DFT results

We ran DFT-r2SCAN on an H atom (neighbours In at 1.80 Å (which has 3 O), In at 2.10 Å (5 O); nearest O at 2.67 and 2.69 Å) at an O vacancy holding two H (charge 0; as two H on metals; the missing O was bonded to 2 In and 1 Ga; nearest metals In at 1.8 Å, Ga at 2.1 Å, In at 2.4 Å, Ga at 3.1 Å and Zn at 3.4 Å) in amorphous In-Ga-Zn oxide (In:Ga:Zn = 3:1:2) (remark: such values missed their lab check, which had only other elements; a learned potential made the glass; includes a lasting rearrangement of the glass) and found that its nuclear quadrupole coupling constant C_Q of ²H is 0.059 MHz and its asymmetry parameter η of the electric field gradient tensor is 0.17. When a 3-layer-thick WSe2 film with an AbA–CaC–AcA stacking pattern (bottom-up stacking notation, uppercase anions) is calculated with optB86b-vdW (remark: not checked against measurements), the VB edge position relative to E_vac on the upper side is -5.091 eV and the conduction band edge with respect to the vacuum level above the slab is -3.913 eV. We ran r2SCAN+rVV10 on an antiparallel bilayer of HfS2 sliding from AbC AcB to AbC BaC stacking (at +2% biaxial strain, sites lettered from the bottom, anions in capitals) (remark: not checked against measurements) and found that its a (fixed at the monolayer value for the given strain) is 3.700 Å, its change in electrostatic potential difference across the slab (vacuum above minus vacuum below) is -31.0 mV, its 2D ferroelectric polarization (half the magnitude of the out-of-plane dipole change per area on switching) is 0.137 pC/m, its binding energy per area between adjacent layers is 15.57 meV/Å², its sliding energy barrier is 12.45 meV per unit cell and its E_barrier/A for interlayer sliding is 1.050 meV/Å². When the gas-phase ligand exchange WF6 + Zn(C2H5)2 → W(C2H5)F5 + Zn(C2H5)F is calculated with PBE0-D3(BJ)//ωB97X-D3(BJ) (remark: not checked against measurements), the ΔH_rxn at 298 K is 38.3 kJ/mol. When aqueous [PH(O)2-OPH(O)2]²⁻ (unreacted, with the bond to be attacked shown as a dash) is calculated with ωB97M-V/SMD//B3LYP-D4 (remark: continuum solvation is poor at so high a charge), the Wiberg bond index of the P–O bond to the leaving group is 0.65, the intrinsic atomic orbital (IAO) charge on the P center is 1.95 e, the IAO charge on the leaving O is -0.99 e, the HOMO eigenvalue is -10.160 eV and the ε_LUMO (orbital may be diffuse) is 1.284 eV. We ran rev-vdW-DF2 on Ru(cyclo[CCHCHCHCHCH]) adsorbed on Ru/Si-terminated CsCl-type RuSi(110) and found that its nearest surface Si distance from adsorbate Ru is 2.37 Å, its shortest bond between an Ru atom of the adsorbate and an Ru atom of the surface is 2.77 Å, its nearest surface Ru distance from adsorbate C is 2.12 Å, its longest Ru-C bond length in the adsorbate is 2.34 Å and its max. C-C bond length (adsorbate) is 1.45 Å. We ran r2SCAN+rVV10 on the reaction B-O + H2O → B-OH + H-O of one molecule with one B-O bond in borosilicate glass with four B to 15 Si (modelled as Si30B8O72) (at one 1.37 Å bond picked for a low product, with the attacked B bonded to 3 O, and the leaving O to 2 B at an angle of 130° to the bond, with the molecule beside it, before it reacts) (remark: the glass is a bond-switching model) and found that its attacked-B Bader charge is 2.45 e, its leaving O Bader charge is -1.63 e, its partial charge (Bader) on the molecule's O is -1.29 e and its Bader charge on the transferred H atom is 0.65 e. We ran r2SCAN+rVV10 on O2 adsorbed on hydroxylated bixbyite Y2O3(111) with 3.1 × 10¹⁴ bridging OH per cm² (intact molecule, surface coverage 0.52 nm^-2) (remark: not checked against measurements; the gap nearly closes, so it's sensitive to the cell and method) and found that its binding energy to the surface (negative if bound) is -0.28 eV. When the reaction O-H* + Ru(EtCp)2 → O-Ru(EtCp)* + EtCpH (Ru(EtCp)2 = bis(ethylcyclopentadienyl)ruthenium) at a full inhibitor layer of butyl(dimethylamino)dimethylsilane (bound by SiMe2(nBu)(NMe2) + H* → SiC6H15* + C2H7N; 2.1 per nm²) on a-SiO2 with an OH site density of 4.1 sites/nm² (lateral cell area 1.45 nm², under 10 Pa of gas) is calculated with transition-state theory on r2SCAN+rVV10 (remark: not checked against measurements; one patch of a glass that a learned potential made; the separated products may be too high; the slab has a lower form; with estimated vibrations), the Arrhenius activation energy for product desorption into the gas phase at 250 °C is 0.82 eV, the log10 of the prefactor of desorption of the gaseous product in s⁻¹ at 250 °C is 17.7 and the lg(k_des/s⁻¹) for gaseous product desorption, T = 250 °C is 9.8. We ran PBE0-D3(BJ)/SMD//B3LYP-D4 on the aqueous cleavage of the Sn-O bond of Sn(OH)3-OGa(OH)2(H2O) (a cluster model of an oxide of In, Ga, Zn or Sn, such as IGZO or ITO) by H3PO4 (explicit solvation by 3 further H2O, 1 mol dm⁻³ etchant, mechanism in which the metal first coordinates the new ligand) (remark: this method missed its lab check; includes the metal's uptake of water; the metal may hold too few waters; forms with a further bridge, which can be much lower, were left out) and found that its Gibbs energy ΔG at 25 °C of the third intermediate referenced to the separated reactants (uncleaved bond, new ligand other than water at the metal centre) is -85.8 kJ/mol and its Gibbs free energy change from the separated reactants to the product complex at 25 °C is -47.3 kJ/mol. We ran r2SCAN+rVV10 on In-doped monoclinic Hf0.5Zr0.5O2 (P21/c) with In on 12.5% of cation sites and charge-compensating vacancies on 3.12% of O sites (σ = 0, single SQS configuration, Hf14Zr14In4O62) and found that its effective coordination number (ECN) of O is 3.4 and its mean O bond length is 2.133 Å. We ran LAK on r2SCAN geometries on an O atom (bonded to 2 Ga and 1 Zn; 3.58 Å from the defect) at an O vacancy holding one H (charge +1; as H on metal; the missing O was bonded to 1 In and 2 Ga; nearest metals Ga at 1.9 Å, Ga at 2.1 Å, In at 2.3 Å, Zn at 2.8 Å and Zn at 3.1 Å) in InGaZnO4 in the amorphous phase (remark: such values missed their lab check; a learned potential made the glass; includes a lasting rearrangement of the glass) and found that its C_Q (e²qQ/h) of ¹⁷O is 4.08 MHz. When the reaction Ru(dmbd)(CO)3 → Ru(dmbd)(CO)2* + CO* (Ru(dmbd)(CO)3 = tricarbonyl(2,3-dimethylbutadiene)ruthenium) at a full inhibitor layer of butanethiol (bound by BuSH → C4H9S* + ½ H2; 5.6 per nm²) on pristine TiN(100) (lateral cell area 1.78 nm², under 10 Pa of gas) is calculated with transition-state theory on r2SCAN+rVV10 (remark: not checked against measurements; from a constrained structure, not a true saddle; its electronic state is in doubt; the inhibitors move aside, over an unknown barrier; the reference layer relaxed to a lower form; with estimated vibrations), the base-10 logarithm of the Arrhenius A factor for reaction from the adsorbed precursor state in s⁻¹ at 250 °C is 11.8 and the base-10 logarithm of the unimolecular rate constant from the adsorbed state in s⁻¹ at 250 °C is -46.2. When PH3 on mono-H-terminated Si(100)-(2×1), both dimer atoms carrying one H each (intact molecule, surface coverage 0.85 nm^-2) is calculated with r2SCAN+rVV10, the net atoms-in-molecules (Bader) charge on the adsorbate is 0.01 e and the vacuum level shift ΔE_vac due to adsorption is -0.14 eV. When an O atom (bonded to 2 In and 2 Zn; to 1 In and 2 Zn without the defect; 2.63 Å from the defect) at an O vacancy holding two H (charge 0; as two H on metals; the missing O was bonded to 4 In; nearest metals In at 2.1 Å, In at 2.2 Å, In at 2.7 Å, In at 3.0 Å and In at 3.5 Å) in amorphous ternary oxide containing indium and zinc in a mole ratio of 2 to 1 is calculated with LAK on r2SCAN geometries (remark: such values missed their lab check; a learned potential made the glass; the structure isn't a minimum in HSE06), the C_Q (e²qQ/h) of ¹⁷O is -3.49 MHz. When interstitial-type O defect near the boundary of non-crystalline HfO2 on non-crystalline InGaZn4O7 (0.5 Å into the amorphous InGaZn4O7 from interface 1, bonded to 1 Ga + 1 Hf + 1 O at charge 0, bonded to 1 Ga + 1 Hf + 2 Zn at charge -2) is calculated with HISS (remark: one site in one model; a metastable level in HSE06; the glass itself may hold the carrier; the same calculation in HSE06 missed its lab check), the thermodynamic charge-state transition energy (0/-1) measured from the valence band top of amorphous InGaZn4O7 is 2.89 eV. We ran DFT-r2SCAN on fcc Cu symmetric tilt Σ5 (310)/[001] GB with Bi solute (solute coverage of one atom per 0.81 nm²) (remark: not checked against measurements) and found that its solute segregation energy at the as-cleaved fracture surface, no redistribution to more stable sites, relative to a substitutional site in bulk Cu (negative means attraction to the surface) is -2.83 eV. When N-decorated O vacancy near the interface of amorphous Al2O3 on amorphous In3GaZn2O8 (d_int = 0.4 Å (in a-In3GaZn2O8, from interface #1)) is calculated with DFT-HSE06 (remark: one site in one model; the glass itself may hold the carrier; the passivant doesn't stay bonded at the defect; this method missed its lab check), the thermodynamic charge-state transition energy (+2/+1) measured from the valence band top of amorphous In3GaZn2O8 is 0.67 eV. When a pair of neutral S and Ba atoms in vacuum (lowest electronic state found, positive when Ba carries the partial positive charge) is calculated with scalar-relativistic r2SCAN, the electric dipole moment at an internuclear distance of 0.25 Å is 0.35 D, the electric dipole moment at an internuclear distance of 0.3 Å is -2.07 D, the electric dipole moment at an internuclear distance of 0.35 Å is -5.07 D, the electric dipole moment at an internuclear distance of 0.4 Å is -5.08 D, the electric dipole moment at an internuclear distance of 0.45 Å is -5.01 D and the electric dipole moment at an internuclear distance of 0.5 Å is -2.69 D. When NiP2W in No. 194 (DFT-r2SCAN optimised crystal structure) is calculated with HSE06 + Boltzmann transport with a constant relaxation time (remark: the same calculation in r2SCAN missed its lab check on Hall coefficients for a constant mean free path), the ordinary R_H (B ∥ a, B → 0, 295 K) is 3.41 ×10⁻¹⁰ m³/C, the initial slope dρ_H/dB of the ordinary Hall resistivity at 295 K for B ∥ c (negative if electron-like) is -13.6 ×10⁻¹⁰ m³/C and the orientation-averaged normal Hall coefficient at 295 K (low field, negative for n-type conduction) is -2.28 ×10⁻¹⁰ m³/C. We ran harmonic transition-state theory on rev-vdW-DF2 on the reaction Ru(C2H5)Cp(CO)2* + O* → Ru(cyclo[CCHCHCHCH])(C2H5)(CO)2* + OH* on Ru(0001) precovered with 5.0 O per nm² (simulation cell of 1.59 nm² in the surface plane) (remark: this method missed its lab check on clean surfaces' barriers; may be too fast, as any rise to the separated fragments isn't counted) and found that its 200 °C forward rate constant per site at unit coverages, log10(k/s⁻¹) is 4.6, its 300 °C forward rate constant per site at unit coverages, log10(k/s⁻¹) is 6.0 and its 400 °C forward rate constant per site at unit coverages, log10(k/s⁻¹) is 7.0. When interstitial-type H defect near the boundary of non-crystalline SiO2 on non-crystalline InGaZnO4 (host a-SiO2, depth from interface 2: 6.0 Å, bonded neighbors: 1 O at q = +1, 1 Si at q = -1) is calculated with DFT-r2SCAN (remark: one site in one model; shallow levels aren't counted; its depth differs with its charge), the only stable charge state within the gap of amorphous InGaZnO4 is 1 e. We ran DFT-r2SCAN on BiPdTe in No. 198 (DFT-r2SCAN optimised crystal structure) (remark: without dispersion, so weakly bound layers or chains may lie too far apart) and found that its Fermi velocity averaged over the Fermi surface is 5.23 ×10⁵ m/s. When In_C in cubic diamond (carbon) (global-minimum configuration found for each charge state) is calculated with DD-r2SCAN, the lowest diagonal component of the elastic dipole tensor in its principal axes, for charge state +1 and a Fermi level at the valence band edge (positive if it swells the crystal) is 42.7 eV, the middle principal elastic dipole moment at charge +1, Fermi level at VBM (sign convention: positive expands the crystal) is 42.7 eV and the highest principal component of the elastic dipole tensor, P_max (charge state +1, Fermi level at the valence band maximum, positive for expansion of the host) is 54.7 eV. When the electron-induced dipolar dissociation of gaseous Ge(SiCl3)Cl3 into Cl⁻ and Ge(SiCl3)Cl2⁺ is calculated with PBE0-D3(BJ)//ωB97X-D3(BJ) (remark: not checked against measurements), the thermodynamic threshold energy at 0 K is 8.02 eV. When defect complex V_In + 3 H near the heterointerface of an amorphous HfO2 film on amorphous In3GaZn2O8 (d_int = 3.2 Å (in a-In3GaZn2O8, from interface #1)) is calculated with DFT-r2SCAN (remark: one site in one model; shallow levels aren't counted), the only stable charge state within the gap of amorphous In3GaZn2O8 is 0.00 e. When ε1-copper germanide (averaged over orientations, grain-boundary-free, specularity parameter 0, a shorter than b) is calculated with PBEsol + a Boltzmann size-effect model (remark: not checked against measurements; its bulk resistivity comes from a calculation that missed its lab check), the electrical resistivity as a 5 nm thin film at 295 K is 16.6 μΩ cm, the electrical resistivity as a 10 nm thin film at 295 K is 12.2 μΩ cm, the electrical resistivity as a 20 nm thin film at 295 K is 9.83 μΩ cm and the electrical resistivity as a 50 nm thin film at 295 K is 8.39 μΩ cm. We ran DFT-r2SCAN on an O atom (bonded to 1 In and 3 Zn at 1.94 to 2.29 Å) in amorphous In-Zn oxide (In:Zn = 1:1) (defect-free, quenched sample 1) (remark: such values missed their lab check; a learned potential made the glass) and found that its C_Q (e²qQ/h) of ¹⁷O is -2.18 MHz and its asymmetry parameter η of the electric field gradient tensor is 0.32. We ran r2SCAN+rVV10 on single Re adatom on a free-standing pristine 1H-MoTe2 monolayer (where the adatom comes to rest) and found that its QTAIM charge of Re is 0.02 e, its site-projected moment of Re (Hirshfeld scheme) is 2.04 Bohr magnetons, its total magnetic moment is 3 Bohr magnetons, its d_min(Re–Te) is 2.52 Å and its d_min(Re–Mo) is 2.72 Å. We ran LAK on r2SCAN geometries on an O atom (neighbours Ga at 1.87 Å (which has 4 O), Zn at 1.97 Å (2 O), Zn at 1.99 Å (4 O), Zn at 2.17 Å (4 O); 2.87 Å from the defect) at an O vacancy (charge +1; the missing O was bonded to 1 Ga and 2 Zn; nearest metals Zn at 1.5 Å, Ga at 2.0 Å, Zn at 2.8 Å, Ga at 3.0 Å and Zn at 3.1 Å) in amorphous ternary oxide containing gallium and zinc in a mole ratio of 2 to 1 (remark: not checked against measurements; a learned potential made the glass; this form is never the stable one in HSE06) and found that its Fermi contact coupling A_iso of ¹⁷O is -67.5 MHz, its ¹⁷O hyperfine tensor eigenvalue closest to zero is -56.7 MHz, its principal value of A(¹⁷O) with the second-largest magnitude is -56.8 MHz and its oxygen-17 principal hyperfine parameter A of largest magnitude is -88.8 MHz. We ran scalar-relativistic r2SCAN on a pair of neutral Rb and Pt atoms in vacuum (lowest state found, φ defined by V(r) = (Z_1Z_2e²/4πε_0r)φ(r)) (remark: not checked against measurements; lacks spin-orbit coupling, which matters here) and found that its screening function at an interatomic distance of 1.8 Å is 0.000147, its screening function at an interatomic distance of 2 Å is -1.37e-05 and its screening function at an interatomic distance of 2.2 Å is -8.56e-05. We ran DFT-r2SCAN on heavily carbon-doped GaAs (F-43m, 1.4×10²¹ dopant atoms/cm³ on 6.25% of the arsenic sites) (periodic charge-neutral doping, pristine r2SCAN lattice constants, SOC not included) (remark: not checked against measurements) and found that its VBM shift upon doping, with host-core alignment is 0.047 eV, its retained spectral weight at the valence band maximum (VBM) is 96 %, its projection of the VBM state onto C is 3.6 %, its ΔE_C on doping (host-core aligned) is -0.185 eV, its fraction of spectral weight preserved at the conduction band edge is 93 % and its C contribution to the conduction band minimum is 4.8 %.